[DFT-r2SCAN] tetragonal TlPt5Si in P4/mmm: E_f = -0.38 eV atom⁻¹
[DFT-r2SCAN] Ca2TiPt7P3 in I-4m2: E_f = -1.05 eV atom⁻¹
[r²SCAN+rVV10] cubic Cd24Hg7PbSe32 in P-43m: E_f = -0.60 eV atom⁻¹
[r²SCAN+rVV10] face-centered cubic Pt: E_f = 0.00 eV atom⁻¹
[DFT-r2SCAN] monoclinic Ru2ULa2 in C2/c: E_f = -0.38 eV atom⁻¹
[r²SCAN+rVV10] tetragonal Ga5CoTi in P4/mmm: E_f = -0.34 eV atom⁻¹
[r²SCAN+rVV10] orthorhombic TiScNaO4 in Pmc2_1: E_f = -3.29 eV atom⁻¹
[r²SCAN+rVV10] Ti2Ge in I4/mmm: E_f = -0.67 eV atom⁻¹
[DFT-r2SCAN] tetragonal SnIn2Te in P-4m2: E_f = -0.22 eV atom⁻¹
[DFT-r2SCAN] Y16MnW7O48 in P1: E_f = -3.23 eV atom⁻¹
[optB86b-vdW] rhombohedral GaZnAsS in R3m: E_f = -0.55 eV atom⁻¹
[r²SCAN+rVV10] cubic ZrCs2Cl6 in Fm-3m: E_f = -2.40 eV atom⁻¹; vs measured: formation enthalpy -1992 kJ/mol (298 K)
[HSEsol] Mg11Cd4ZnTe16 in I-42m: E_f = -0.87 eV atom⁻¹
[r²SCAN+rVV10] L21 Ni2MgSb: E_f = -0.21 eV atom⁻¹
[DFT-r2SCAN] La8Ga2Ti2O19 in Pm: E_f = -3.40 eV atom⁻¹
[DFT-r2SCAN] tetragonal Mo8PaTbNa8O32 in I-4: E_f = -2.44 eV atom⁻¹
[r²SCAN+rVV10] Au2Bi3Sb in R-3: E_f = -0.01 eV atom⁻¹
[DFT-r2SCAN] orthorhombic SnNb in Pnma: E_f = 0.06 eV atom⁻¹
[PBE0] monoclinic Sc15MnMg8O32 in C2/m: E_f = -3.36 eV atom⁻¹
[DFT-r2SCAN] cubic RhTcZr2 in Fm-3m: E_f = -0.70 eV atom⁻¹
[r²SCAN+rVV10] antiperovskite K3OI: E_f = -1.44 eV atom⁻¹
[r²SCAN+rVV10] tetragonal SnHgAg2Se4 in I-4: E_f = -0.27 eV atom⁻¹
[r²SCAN+U] ZnMo8O10 in Cc: E_f = -1.42 eV atom⁻¹
[r²SCAN+rVV10] Mg5CdS6 in P31m: E_f = -1.50 eV atom⁻¹